At the GGA-PBE level, Cl4H8LiNa3O4 [C2/m] shows an average distance from Li to its 2 nearest neighbors of 2.032 Å and an average distance from Na to its 2 nearest neighbors of 2.391 Å.